Calculated properties

[DFT-HSE06] α-aluminum(III) oxide (R-3c), Cu–Zn defect pair (Cu_i–Zn_Al), charge +1, spin 1/2, about C1 symmetry, nucleus: Cu with 6 O at 1.95 to 2.09 Å, 1 Zn at 2.18 Å and 1 Al at 2.28 Å, part of the defect and with the most spin (remark: not checked against measurements): C_Q(⁶³Cu) = 127 MHz, asymmetry of the EFG tensor = 0.22